First-principles data

crystal & space group & system & theory & remark & result \\
\hline
Ba$_4$Pd$_2$STe & No. 74 & - & GGA-PBEsol & - & ΔE$_{mix}$ vs. Imma Ba$_2$PdS and Imma Ba$_2$PdTe 38.99 meV atom⁻¹; directional harmonic mean hole mass ⟨1/m$_h$*⟩⁻¹ 0.191 m_e \\
Nb$_2$O$_{11}$W$_2$ & No. 166 & 2D sheet, 1 layer & HSEsol & - & VBM depth below vacuum 10.13 eV \\
Pt2PdNi4 & R3m & (11-20) surface, 6.6 Å film & GGA-PBEsol & - & calculated VBM–CBM gap 0.00 eV \\
NaCrF6 & Fm-3m & Ca substituting for Na, 1 in 4 & BLYP & doubtful: the average over energy may be far from the value at the Fermi level itself, and can even change the other way & N(E) within ~0.4 eV of E$_F$ 0.476 states/eV per atom \\
Mg6In2Ga & P-62m & (10-10) surface, 6.9 Å film & HSE & doubtful: it includes the strain energy of another functional's geometry & surface energy γ 0.66 J m-2 \\
BaF$_4$Mn & No. 36 & - & HSEsol & not the ground state & calculated VBM–CBM gap 4.18 eV \\
Co$_5$V & No. 65 & - & MACE-MPA-0 (machine-learned potential) & - & formation energy per atom -0.07 eV per atom \\
Sc5Ru4Ga & P4/mmm & (110) surface, 9.1 Å film & GGA-PBEsol & - & N(E) within ~0.2 eV of E$_F$ 0.819 states/eV per atom \\
Cu5Pd3Sn3 & Cm & - & PET-OMat-S (machine-learned potential) & - & Debye temperature derived from elastic moduli 219.5 K \\
Bi$_2$F$_8$Ni & - & neutral missing F atom ($\mathrm{v_{F}}$) (next to 1 Ni) in a sheet, 33-atom cell & BEEF-vdW & doubtful & VBM depth below vacuum 5.80 eV \\
andalusite (Al$_2$O$_5$Si) & - & Cd substituting for Al ($\mathrm{Cd_{Al}}$) (5-fold site), 1 in 8 & MACE-MPA-0 (machine-learned potential) & - & energy of substitution 6.85 eV \\
AlInZnZr & No. 47 & Mg substituting for In ($\mathrm{Mg_{In}}$), 1 in 8 & BEEF-vdW & doubtful: it includes the strain energy of another functional's geometry & energy of substitution -0.22 eV \\
SbTeY$_2$ & No. 123 & (110) facet, 15.3 Å film & LDA & - & workfunction 3.37 eV \\
chalcopyrite AgAlSe$_2$ & - & Ga substituting for Ag ($\mathrm{Ga_{Ag}}$), 1 in 8 & r²SCAN & - & a-axis length 6.085 Å; lattice parameter c 10.80 Å; average distance from the dopant site to its 4 nearest neighbors 2.837 Å; volumetric strain based on volume per atom 1.701 % \\
Au$_2$K$_2$Te$_4$Th & No. 12 & - & revTPSS & - & directional harmonic mean hole mass ⟨1/m$_h$*⟩⁻¹ 0.447 m_e \\
RbS$_4$TlY$_2$ & No. 187 & (11-20) facet, 8.0 Å film & GGA-PBEsol & - & electron affinity (EA) 2.27 eV \\
Ge$_3$Ni$_6$Sc$_4$Sn & No. 6 & - & r²SCAN & - & ρ$_{calc}$ 6.746 g/cm^3; nearest-neighbor distance averaged over all atoms 2.533 Å; a-axis length 7.302 Å; b 4.185 Å; lattice parameter c 7.415 Å; β angle of the conventional unit cell 109.3 degrees \\
Ti2PdS6 & P-1 & sheet, 3 layers & optB88-vdW & - & VBM depth below vacuum 5.64 eV \\
Ag$_2$S$_2$SeTeY$_2$ & No. 1 & - & HSE & doubtful: it includes the strain energy of another functional's geometry & ΔE$_{mix}$ vs. P21 YAgSSe and P21 YAgSTe 5.450 meV atom⁻¹ \\
Hf$_2$Se$_5$Te$_3$Ti$_2$ & No. 6 & 2D sheet, 2 layers & optPBE-vdW & - & N(E) within ~0.2 eV of E$_F$ 0.315 states/eV per atom \\
FeSi-type AlPd & - & Ni substituting for Pd ($\mathrm{Ni_{Pd}}$), 1 in 16 & TM & doubtful: it includes the strain energy of another functional's geometry & energy of substitution 0.70 eV \\
AlInSe$_2$ & No. 15 & (001) facet, 17.2 Å film & HSE & - & electron affinity (EA) 3.85 eV \\
AuBaGeIn$_2$ & No. 107 & neutral missing In atom ($\mathrm{v_{In}}$), 25-atom cell & BEEF-vdW & - & N(E) within ~0.4 eV of E$_F$ 0.358 states/eV per atom \\
Mo$_4$V & No. 166 & (0001) facet, 4.5 Å film & r²SCAN & - & N(E) within ~0.2 eV of E$_F$ 1.235 states/eV per atom \\